Computed values

Q: What does r²SCAN+rVV10 give for Zr(NMe2)4 adsorbed on 4H-SiC(0001), with one H on each top Si atom (molecularly adsorbed at 1.02 per nm²)?
A: The smallest interatomic distance between non-bonded adsorbate H and surface H atoms is 2.33 Å and the largest change in zirconium-nitrogen bond length on adsorption is 0.015 Å.